First-principles data

r2SCAN run on Mn4NbZr (F-43m, no. 216) finished: density of states within about 0.4 eV of the Fermi level = 0.868 states/eV per atom, spin polarisation near the Fermi level = 23.39 %, largest spin moment on one atom = 2.017 μB
HISS run on Ir2MgRhY3Zn2 (Amm2, no. 38), neutral Zn(Rh) defect, cell size N_atoms = 36 finished: density of states within about 0.4 eV of the Fermi level = 0.435 states/eV per atom
OFR2 run on AsIn4N2P (P1, no. 1), S(N) defect (site 1 of 2), site fraction 1/8 finished: density of states within about 0.4 eV of the Fermi level = 0.112 states/eV per atom
BEEF-vdW run on CoMo6Pt (P4/mmm, no. 123) finished: density of states within about 0.4 eV of the Fermi level = 1.047 states/eV per atom
r²SCAN+SOC run on delta-Al₃Ni₂, Bi substituting for Al (6-fold site), 1 out of 18 finished: density of states within about 0.4 eV of the Fermi level = 0.252 states/eV per atom
LDA run on Mo2NbW5 (C2/m, no. 12), neutral Nb(W) defect (next to 2 Nb and 6 W), cell size N_atoms = 24 finished: density of states within about 0.4 eV of the Fermi level = 0.479 states/eV per atom
HSEsol run on HfTiNi4 (F-43m) finished: density of states within about 0.4 eV of the Fermi level = 0.624 states/eV per atom
PBEsol run on WPt6Zn (P4/mmm), neutral Zn vacancy, 32-atom cell finished: density of states within about 0.4 eV of the Fermi level = 0.603 states/eV per atom
MS-PBEl run on Cr3Si4 (I4/mmm, no. 139) finished: density of states within about 0.4 eV of the Fermi level = 0.361 states/eV per atom
HSE06 run on La8Sn5Te (I-4, no. 82), neutral Sn(La) defect (site 1 of 2), cell size N_atoms = 28 finished: density of states within about 0.4 eV of the Fermi level = 0.553 states/eV per atom
rSCAN run on C6NbTa2W3 (Cm, no. 8), Mo(W) defect (site 2 of 3), site fraction 1/6 finished: density of states within about 0.4 eV of the Fermi level = 0.498 states/eV per atom
r2SCAN run on Pd14InSb (P4/mmm), neutral Pd vacancy (site 2 of 5), 32-atom cell (remark: doubtful: the average over energy may be far from the value at the Fermi level itself, and can even change the other way) finished: density of states within about 0.4 eV of the Fermi level = 1.003 states/eV per atom
HSE06 run on TaTiW4 (Cmmm, no. 65), Sc(Ti) defect, site fraction 1/6 finished: density of states within about 0.4 eV of the Fermi level = 0.609 states/eV per atom
r2SCAN run on Ga3Ni4SnSr2 (C222, no. 21) finished: density of states within about 0.4 eV of the Fermi level = 0.572 states/eV per atom
r2SCAN run on CuGe3V12 (Pmmm, no. 47), neutral Vac(V) defect (site 1 of 5), cell size N_atoms = 32 finished: density of states within about 0.4 eV of the Fermi level = 1.072 states/eV per atom
BEEF-vdW run on IrTa (Pmma, no. 51) finished: density of states within about 0.4 eV of the Fermi level = 0.779 states/eV per atom